Calculated properties

PET-OMAD-S (machine-learned potential) predicts that V2SiC in P4/mmm has a Hill-averaged shear modulus GH of 101.6 GPa, a Young's modulus (Voigt–Reuss–Hill average) of 260.4 GPa, a c11 of 334.3 GPa, a c12 of 172.5 GPa, a c13 of 88.53 GPa and a c33 of 422.3 GPa.

PET-OMat-S (machine-learned potential) predicts that tetragonal cobalt iron indium germanide Co4Fe2InGe in #129 has a Hill-averaged shear modulus GH of 61.29 GPa, a Young's modulus (Voigt–Reuss–Hill average) of 164.1 GPa, a c11 of 268.4 GPa, a c12 of 80.69 GPa, a c13 of 154.2 GPa and a c33 of 206.9 GPa.

GFN1-xTB (tight binding) gives WZ InP a Hill-averaged shear modulus GH of 25.35 GPa, a Young's modulus (Voigt–Reuss–Hill average) of 67.60 GPa, a c11 of 102.9 GPa, a c12 of 52.44 GPa, a c13 of 43.13 GPa and a c33 of 126.5 GPa. Experimentally, InP (F-43m) has a shear modulus of 34 GPa and a Young's modulus of 86 GPa.

MACE-MPA-0 (machine-learned potential) gives B4 MgSe a Hill-averaged shear modulus GH of 17.83 GPa, a Young's modulus (Voigt–Reuss–Hill average) of 47.59 GPa, a c11 of 73.46 GPa, a c12 of 39.40 GPa, a c13 of 32.82 GPa and a c33 of 74.45 GPa.

PBE+D3(BJ) gives tetragonal B2AsSb in #115 a Hill-averaged shear modulus GH of 104.6 GPa, a Young's modulus (Voigt–Reuss–Hill average) of 241.2 GPa, a c11 of 267.5 GPa, a c12 of 16.47 GPa and a c13 of 61.86 GPa.

MACE-MPA-0 (machine-learned potential) predicts that CaIn2C2 in P2/m has a Hill-averaged shear modulus GH of 26.68 GPa, a Young's modulus (Voigt–Reuss–Hill average) of 70.52 GPa, a Poisson's ratio (Hill) of 0.322, a longitudinal acoustic velocity (polycrystalline average) of 4.417 km s⁻¹, a S-wave velocity of the polycrystalline material of 2.265 km s⁻¹ and a Debye temperature from elastic constants of 284.2 K.

DFT-PBE predicts that tetragonal CaSnO2S in #123 (on the lattice of CaTiO2S) has a Hill-averaged shear modulus GH of 72.99 GPa, a Young's modulus (Voigt–Reuss–Hill average) of 192.0 GPa, a c11 of 423.4 GPa, a c12 of 140.8 GPa and a c13 of 71.54 GPa.

DFT-PBEsol gives tetragonal ordered Sc0.25In0.25Al0.5N in #111 a Hill-averaged shear modulus GH of 69.06 GPa, a Young's modulus (Voigt–Reuss–Hill average) of 182.2 GPa, a c11 of 214.6 GPa, a c12 of 140.6 GPa and a c13 of 141.0 GPa.

PET-OMAD-S+D3(BJ) (machine-learned potential) predicts that rhombohedral ordered Sn0.75Ge0.25O2 in #148 has a Hill-averaged shear modulus GH of 112.8 GPa, a Young's modulus (Voigt–Reuss–Hill average) of 289.1 GPa, a c11 of 388.6 GPa, a c12 of 161.0 GPa, a c13 of 116.8 GPa and a c33 of 414.7 GPa.

PET-MAD-S 1.6 (machine-learned potential) gives cubic tungsten gallium telluride W4GaTe8 in #216 a Hill-averaged shear modulus GH of 42.63 GPa, a Young's modulus (Voigt–Reuss–Hill average) of 107.8 GPa, a c11 of 131.5 GPa, a c12 of 48.79 GPa and a c44 of 43.51 GPa.

DFT-PBEsol predicts that trigonal GeSi2 in #156 (on the lattice of SnSi2) has a Hill-averaged shear modulus GH of 47.90 GPa, a Young's modulus (Voigt–Reuss–Hill average) of 99.93 GPa, a c11 of 104.4 GPa, a c12 of 5.47 GPa and a c13 of 0.28 GPa.

DFT-PBE gives trigonal magnesium tin phosphide MgSnP2 in #156 (remark: doubtful) a Hill-averaged shear modulus GH of 21.68 GPa, a Young's modulus (Voigt–Reuss–Hill average) of 57.10 GPa, a c11 of 88.10 GPa, a c12 of 46.44 GPa, a c13 of 27.17 GPa and a c33 of 91.29 GPa.